## indium(III) antimonide in #51
r2SCAN+rVV10 results
ΔH_f: -0.1 eV/atom
measured: InSb (F-43m): formation enthalpy = -30.5 kJ/mol, or -0.158 eV/atom (298.15 K)

## La3NiO4 in Cmmm
r2SCAN results
average volume per atom: 21 Å³ per atom

## ZrMnFe in #115
r2SCAN results
modulus of rigidity: 75 GPa
E-modulus: 182 GPa

## BaGe2 in P4332
r2SCAN results
ΔH_f: -0.6 eV/atom

## rhombohedral antimony
G₀W₀@HSE06 with spin-orbit coupling results
E_inv (G0W0, negative for inverted bands): -1.60 eV
class margin from G₀W₀ quasiparticle energies: 0.38 eV
persistent inversion energy in the single-shot GW approximation: 0.00 eV

## YNi2 in Fd-3m, (100) surface, no spin
r2SCAN results
workfunction: 3.2 eV

## Y₂Ni₂S₅ in #146
r2SCAN+rVV10 results
net spin moment: 0.0 μB per atom

## Cu2CoScO5 in P-1
r2SCAN+U results
average volume per atom: 11 Å³ per atom